HSE06 ΔSCF on r²SCAN+rVV10 geometries run on α-cristobalite SiO₂ (101) with silanol number α_OH = 4.9 nm⁻² (single silanols), Mo atom (in C8H19MoN2; bonded to H and 2 N, and to O of the surface) of the adsorbed product of the step O-Mo(NtBu)2(NMe2)* → O-MoH(NtBu)2* + MeN=CH2 (earlier: Mo(NtBu)2(NMe2)2 binds at O-H and loses NMe2 as HNMe2), 0.61 nm⁻² coverage (remark: its lab check passed, but had no case like this; its calibration, in a metal, may not carry over; the product may have lower forms; less sure for a transition metal in a compound) finished: Mo 3d5/2 XPS binding energy referred to the vacuum level of the surface before adsorption and calibrated to a single measured peak = 236.46 eV
LAK on r²SCAN geometries run on amorphous phase of InGaZnO₄ (270 K/ps quench), Ga atom (bonded to 4 O at 1.84 to 1.91 Å), non-defective cell, melt-quench realization 3 (remark: such values missed their lab check; a learned potential made the glass) finished: ⁷¹Ga quadrupolar coupling constant C_Q = 13.3 MHz